DFT results

Task: estimate the r2SCAN meta-GGA result for a substitutional Ni impurity at the Co site in Nb-Ir-Co compound NbIrCo₂ [P4/mmm, #123] (1 out of 16).
Answer: substitution energy -0.3 eV

Q: What does HSE06 hybrid DFT give for a neutral Cu monovacancy in Cu₂AsO₄ [I4₁/amd, #141] (vs. pure elements, 28 atoms/cell) (remark: doubtful: it includes the strain energy of another functional's geometry)?
A: The defect formation energy is -0.8 eV.

Task: estimate the GGA-PBEsol result for SnCs₂Br₄I₂ [I4/mmm, #139] (remark: doubtful).
Answer: mean electronic relative permittivity 4.162 and long-wavelength refractive index (mean over directions) 2.040

Task: estimate the DFT-LDA result for niobium molybdenum nitride (Nb₅MoN₆) [P3̄1m, #162].
Answer: calculated band gap 0.0 eV

Task: estimate the PBEsol+DMFT result for the Cr-Au compound CrAu₈ [I4/mmm, #139].
Answer: largest lasting moment of a d shell in the paramagnet 4.479 μB and largest instantaneous moment of a d shell 4.540 μB

Q: What does HSE06+D3(BJ) give for tantalum tungsten rhenium sulfide (TaWReS₆) [Cm, #8]?
A: The calculated smallest direct gap is 1.684 eV and the hole mass (harmonic mean over directions) is 0.715 m_e.

Task: estimate the HSE06 hybrid DFT result for a (100)-oriented surface of Co-Pt-Ni compound Co₂PtNi [I4/mmm, #139] (film 5.4 angstroms in thickness) (remark: doubtful: the cells may be in different spin or electronic states, so their differences needn't come from the stated change).
Answer: net moment 1.4 μB/atom

Q: What does GGA-PBEsol give for a substitutional Sn impurity at the Hf site in hafnium zirconium niobium nitride (HfZrNbN₃) [P6̄m2, #187] (1 out of 8)?
A: The density of states within about 0.4 eV of the Fermi level is 0.289 states/eV per atom.

Q: What does GGA-PBEsol give for a (110)-oriented fluorite-type Sn₂Pt surface [Fm3̄m, #225] (film 6.8 angstroms in thickness)?
A: The work function is 4.5 eV.

Q: What does r2SCAN+D3(BJ) give for a neutral Cu monovacancy (site 1 of 2) in Cu₂MgP₂O₈ [C2, #5] (periodic cell with 52 atoms)?
A: The net spin moment of the cell is 7 μB and the largest spin moment on one atom is 0.841 μB.

Task: estimate the HISS result for calcium copper antimonide (CaCuSb) [P6₃/mmc, #194].
Answer: density of states within about 0.4 eV of the Fermi level 0.031 states/eV per atom

Q: What does GGA-PBEsol give for a (010)-oriented surface of Pt-Ni compound Pt₅Ni [Cmmm, #65] (film 17.4 angstroms in thickness)?
A: The surface energy is 2.1 J/m2.

Task: estimate the GGA-PBEsol result for lanthanum iron cobalt boride (LaFeCoB₂) [I4̄m2, #119].
Answer: elastic constant C33 197.8 GPa, elastic constant C44 52.30 GPa, Poisson's ratio (Hill average) 0.268, longitudinal speed of sound in a polycrystal 5.929 km/s, transverse speed of sound in a polycrystal 3.337 km/s and elastic Debye temperature 469.7 K

Task: estimate the rMS-RPBEl result for a slab model of the (001) surface of niobium metal (~14 Å thick, outermost Nb replaced by Ti) (remark: doubtful).
Answer: work function 3.8 eV

Task: estimate the GGA-PBEsol result for a (100)-oriented surface of Pd-Au-Al compound Pd₂Au₈Al [C2/m, #12] (film 13.8 angstroms in thickness).
Answer: work function 4.9 eV

Task: estimate the GGA-PBEsol result for a slab model of the (101) surface of copper gallium telluride (CuGa₂Te₄) (≈10-Å-thick layer with the outermost Te substituted by Se, indices in the ordered crystal's lattice basis).
Answer: density of states within about 0.2 eV of the Fermi level 0.575 states/eV per atom

Task: estimate the WC result for the Ni-Au-Cu compound NiAu₄Cu₂ [I4/mmm, #139].
Answer: density of states within about 0.4 eV of the Fermi level 0.478 states/eV per atom

Task: estimate the GGA-PBEsol result for a (010)-oriented surface of indium fluoride (In₂F₃) [C2/m, #12] (film 4.3 angstroms in thickness).
Answer: surface energy 0.3 J/m2

Task: estimate the SOGGA result for the Co-Pd-Zn compound CoPd₃Zn₄ [P4/mmm, #123].
Answer: calculated band gap 0.0 eV

Task: estimate the HSE06 hybrid DFT result for Zn substituting for In in InVSe2 [P-6m2] (1 in 9).
Answer: density of states within about 0.4 eV of the Fermi level 0.420 states/eV per atom

Q: What does PET-MAD-S 1.6 (machine-learned potential) give for a substitutional Se impurity at the Sb site (site 4 of 4) in indium gallium antimonide (InGa₅Sb₆) [R3, #146] (1 out of 24)?
A: The substitution energy is -0.1 eV.

Task: estimate the GGA-PBEsol result for the (010) surface of Au4Al [Cmmm] (19.5 Å film).
Answer: surface energy 1.1 J/m2

Task: estimate the GGA-PBEsol result for the Y-Ag-Al compound Y₃Ag₂Al [C2/m, #12].
Answer: elastic Debye temperature 254.4 K

Task: estimate the GGA-PBEsol result for the Ti-Mo-Ru compound Ti₄MoRu₃ [P4/mmm, #123].
Answer: density of states within about 0.4 eV of the Fermi level 0.572 states/eV per atom

Task: estimate the r2SCAN meta-GGA result for magnesium lead germanide (Mg₁₅PbGe₈) [I4̄m2, #119].
Answer: lattice constant a 8.496 Å and lattice constant c 13.91 Å

Q: What does HSE06 hybrid DFT give for a substitutional Bi impurity at the Ti site (site 5 of 6) in Magnéli phase Ti₆O₁₁ [P1̄, #2] (1 out of 12) (remark: doubtful: it includes the strain energy of another functional's geometry)?
A: The substitution energy is 5.9 eV.

Task: estimate the r2SCAN meta-GGA result for a slab model of the (001) surface of Ta-Pt compound TaPt₂ (~10 Å thick, outermost Pt replaced by Ag).
Answer: density of states within about 0.2 eV of the Fermi level 0.690 states/eV per atom

Task: estimate the HSE06 hybrid DFT result for a (010)-oriented surface of zirconium nickel boride (ZrNiB₄) [Cmmm, #65] (film 9.1 angstroms in thickness).
Answer: work function 4.4 eV

Task: estimate the r2SCAN meta-GGA result for a (110)-oriented half-Heusler SnPtSc surface (film 9.0 angstroms in thickness).
Answer: density of states within about 0.2 eV of the Fermi level 0.668 states/eV per atom

Q: What does r2SCAN meta-GGA give for a (010)-oriented SnGeSi surface [Imma, #74] (slab thickness 4.2 Å, H-passivated)?
A: The ionization energy is 4.3 eV.

Q: What does GGA-PBEsol give for a neutral Rb monovacancy (8-fold site) in rubidium manganese bromide (Rb₄MnBr₆) [R3̄c, #167] (periodic cell with 44 atoms)?
A: The calculated widest gap near the Fermi level is 1.787 eV and the calculated gap between filled and empty levels is 0.000 eV.

Q: What does MS-PBEl give for neutral antisite W on the Ti sublattice in Ti-W-Al compound Ti₂WAl [P4/mmm, #123] (periodic cell with 32 atoms)?
A: The density of states within about 0.4 eV of the Fermi level is 0.618 states/eV per atom.